Computed values

Bi3Ba (Pm-3m), geometry optimized at the r²SCAN level by HSE06 + Boltzmann transport with a constant mean free path (remark: not checked against measurements; without dispersion, so weakly bound layers or chains may lie too far apart; the lattice has imaginary phonons at 295 K in one or more functionals) -> transverse orbital magnetoresistance Δρ/ρ at Bλ = 100 T nm (averaged over three axes) 2.0 %, transverse orbital magnetoresistance Δρ/ρ at Bλ = 1000 T nm (averaged over three axes) 45 %, orbital contribution to the longitudinal magnetoresistance at Bλ = 100 T nm, averaged over x, y and z 0.86 %, orbital contribution to the longitudinal magnetoresistance at Bλ = 1000 T nm, averaged over x, y and z 15 %
Sn4Rh6B (P6_3/mmc), geometry optimized at the r²SCAN level by PBEsol + Boltzmann transport with a constant mean free path (remark: not checked against measurements) -> transverse orbital magnetoresistance Δρ/ρ at Bλ = 100 T nm (averaged over three axes) 1.1 %, transverse orbital magnetoresistance Δρ/ρ at Bλ = 1000 T nm (averaged over three axes) 44 %, orbital contribution to the longitudinal magnetoresistance at Bλ = 100 T nm, averaged over x, y and z 0.43 %, orbital contribution to the longitudinal magnetoresistance at Bλ = 1000 T nm, averaged over x, y and z 14 %
In2IrSr (Cmcm), at the r2SCAN equilibrium geometry, lattice constants ordered a < c < b by r2SCAN + SOC + Boltzmann transport with a constant mean free path (remark: not checked against measurements) -> transverse orbital magnetoresistance Δρ/ρ at Bλ = 100 T nm (averaged over three axes) 2.0 %, transverse orbital magnetoresistance Δρ/ρ at Bλ = 1000 T nm (averaged over three axes) 58 %, orbital contribution to the longitudinal magnetoresistance at Bλ = 100 T nm, averaged over x, y and z 0.63 %, orbital contribution to the longitudinal magnetoresistance at Bλ = 1000 T nm, averaged over x, y and z 14 %
Zn3Ni2Si (Fd-3m), geometry optimized at the r²SCAN level by LAK + Boltzmann transport with a constant mean free path (remark: not checked against measurements) -> transverse orbital magnetoresistance Δρ/ρ at Bλ = 100 T nm (averaged over three axes) 3.4 %, transverse orbital magnetoresistance Δρ/ρ at Bλ = 1000 T nm (averaged over three axes) 48 %, orbital contribution to the longitudinal magnetoresistance at Bλ = 100 T nm, averaged over x, y and z 2.0 %, orbital contribution to the longitudinal magnetoresistance at Bλ = 1000 T nm, averaged over x, y and z 33 %
Cu3Au-type InZr3, geometry optimized at the r²SCAN level by LAK + Boltzmann transport with a constant mean free path (remark: not checked against measurements) -> transverse orbital magnetoresistance Δρ/ρ at Bλ = 100 T nm (averaged over three axes) 1.5 %, transverse orbital magnetoresistance Δρ/ρ at Bλ = 1000 T nm (averaged over three axes) 33 %, orbital contribution to the longitudinal magnetoresistance at Bλ = 100 T nm, averaged over x, y and z 0.77 %, orbital contribution to the longitudinal magnetoresistance at Bλ = 1000 T nm, averaged over x, y and z 13 %
LuCu2 (Imma), r2SCAN structure, axes a < b < c by r2SCAN + Boltzmann transport with a constant mean free path (remark: not checked against measurements) -> transverse orbital magnetoresistance Δρ/ρ at Bλ = 100 T nm (averaged over three axes) 3.1 %, transverse orbital magnetoresistance Δρ/ρ at Bλ = 1000 T nm (averaged over three axes) 65 %, orbital contribution to the longitudinal magnetoresistance at Bλ = 100 T nm, averaged over x, y and z 1.4 %, orbital contribution to the longitudinal magnetoresistance at Bλ = 1000 T nm, averaged over x, y and z 22 %
La2RhIn8 (P4/mmm), r2SCAN structure by r2SCAN + Boltzmann transport with a constant mean free path (remark: not checked against measurements) -> transverse orbital magnetoresistance Δρ/ρ at Bλ = 100 T nm (averaged over three axes) 3.4 %, transverse orbital magnetoresistance Δρ/ρ at Bλ = 1000 T nm (averaged over three axes) 69 %, orbital contribution to the longitudinal magnetoresistance at Bλ = 100 T nm, averaged over x, y and z 1.6 %, orbital contribution to the longitudinal magnetoresistance at Bλ = 1000 T nm, averaged over x, y and z 23 %
Sn3NiBa (I4mm), geometry optimized at the r²SCAN level by r2SCAN + SOC + Boltzmann transport with a constant mean free path (remark: not checked against measurements) -> transverse orbital magnetoresistance Δρ/ρ at Bλ = 100 T nm (averaged over three axes) 2.1 %, transverse orbital magnetoresistance Δρ/ρ at Bλ = 1000 T nm (averaged over three axes) 50 %, orbital contribution to the longitudinal magnetoresistance at Bλ = 100 T nm, averaged over x, y and z 1.1 %, orbital contribution to the longitudinal magnetoresistance at Bλ = 1000 T nm, averaged over x, y and z 19 %
TiBaSe3 (P6_3/mmc), geometry optimized at the r²SCAN level by HSE06 + Boltzmann transport with a constant mean free path (remark: not checked against measurements; without dispersion, so weakly bound layers or chains may lie too far apart; its Fermi surface is small, so slight doping could change this greatly; this method found a gap on its coarse mesh, which may be false) -> transverse orbital magnetoresistance Δρ/ρ at Bλ = 100 T nm (averaged over three axes) 7.1 %, transverse orbital magnetoresistance Δρ/ρ at Bλ = 1000 T nm (averaged over three axes) 200 %, orbital contribution to the longitudinal magnetoresistance at Bλ = 100 T nm, averaged over x, y and z 3.1 %, orbital contribution to the longitudinal magnetoresistance at Bλ = 1000 T nm, averaged over x, y and z 24 %
La5Ru2 (C2/c), r2SCAN structure, axes b < c < a by LAK + Boltzmann transport with a constant mean free path (remark: not checked against measurements) -> transverse orbital magnetoresistance Δρ/ρ at Bλ = 100 T nm (averaged over three axes) 6.2 %, transverse orbital magnetoresistance Δρ/ρ at Bλ = 1000 T nm (averaged over three axes) 120 %, orbital contribution to the longitudinal magnetoresistance at Bλ = 100 T nm, averaged over x, y and z 3.3 %, orbital contribution to the longitudinal magnetoresistance at Bλ = 1000 T nm, averaged over x, y and z 45 %
KAu4In6 (P-6m2), r2SCAN structure by r2SCAN + Boltzmann transport with a constant mean free path (remark: not checked against measurements) -> transverse orbital magnetoresistance Δρ/ρ at Bλ = 100 T nm (averaged over three axes) 4.0 %, transverse orbital magnetoresistance Δρ/ρ at Bλ = 1000 T nm (averaged over three axes) 83 %, orbital contribution to the longitudinal magnetoresistance at Bλ = 100 T nm, averaged over x, y and z 1.5 %, orbital contribution to the longitudinal magnetoresistance at Bλ = 1000 T nm, averaged over x, y and z 23 %
Al2Li3 (R-3m), geometry optimized at the r²SCAN level by LAK + Boltzmann transport with a constant mean free path (remark: not checked against measurements) -> transverse orbital magnetoresistance Δρ/ρ at Bλ = 100 T nm (averaged over three axes) 0.91 %, transverse orbital magnetoresistance Δρ/ρ at Bλ = 1000 T nm (averaged over three axes) 18 %, orbital contribution to the longitudinal magnetoresistance at Bλ = 100 T nm, averaged over x, y and z 0.37 %, orbital contribution to the longitudinal magnetoresistance at Bλ = 1000 T nm, averaged over x, y and z 13 %
L12 Ir3Ta, geometry optimized at the r²SCAN level by PBEsol + Boltzmann transport with a constant mean free path (remark: not checked against measurements) -> transverse orbital magnetoresistance Δρ/ρ at Bλ = 100 T nm (averaged over three axes) 0.43 %, transverse orbital magnetoresistance Δρ/ρ at Bλ = 1000 T nm (averaged over three axes) 22 %, orbital contribution to the longitudinal magnetoresistance at Bλ = 100 T nm, averaged over x, y and z 0.055 %, orbital contribution to the longitudinal magnetoresistance at Bλ = 1000 T nm, averaged over x, y and z 1.0 %
Ru3ScC (Pm-3m), geometry optimized at the r²SCAN level by PBEsol + Boltzmann transport with a constant mean free path (remark: not checked against measurements) -> transverse orbital magnetoresistance Δρ/ρ at Bλ = 100 T nm (averaged over three axes) 1.4 %, transverse orbital magnetoresistance Δρ/ρ at Bλ = 1000 T nm (averaged over three axes) 33 %, orbital contribution to the longitudinal magnetoresistance at Bλ = 100 T nm, averaged over x, y and z 0.56 %, orbital contribution to the longitudinal magnetoresistance at Bλ = 1000 T nm, averaged over x, y and z 4.1 %
MgPt5P (P4/mmm), r2SCAN structure by r2SCAN + Boltzmann transport with a constant mean free path (remark: not checked against measurements) -> transverse orbital magnetoresistance Δρ/ρ at Bλ = 100 T nm (averaged over three axes) 1.3 %, transverse orbital magnetoresistance Δρ/ρ at Bλ = 1000 T nm (averaged over three axes) 29 %, orbital contribution to the longitudinal magnetoresistance at Bλ = 100 T nm, averaged over x, y and z 0.36 %, orbital contribution to the longitudinal magnetoresistance at Bλ = 1000 T nm, averaged over x, y and z 12 %
Rh3LaB2 (P6/mmm), geometry optimized at the r²SCAN level by PBEsol + Boltzmann transport with a constant mean free path (remark: not checked against measurements) -> transverse orbital magnetoresistance Δρ/ρ at Bλ = 100 T nm (averaged over three axes) 0.87 %, transverse orbital magnetoresistance Δρ/ρ at Bλ = 1000 T nm (averaged over three axes) 37 %, orbital contribution to the longitudinal magnetoresistance at Bλ = 100 T nm, averaged over x, y and z 0.39 %, orbital contribution to the longitudinal magnetoresistance at Bλ = 1000 T nm, averaged over x, y and z 11 %